1. Al$_{3}$V$_{2}$Zn$_{3}$ in C222: MACE-MPA-0 (machine-learned potential) bulk modulus B$_{0}$ 114 GPa
2. Hf$_{3}$NNi in Cmcm: PET-OMat-S (machine-learned potential) bulk modulus B$_{0}$ 165 GPa
3. Ge$_{4}$SeTe$_{3}$ in R3m: LDA bulk modulus B$_{0}$ 49 GPa
4. MgIrCuAl in F-43m: PBEsol bulk modulus B$_{0}$ 150 GPa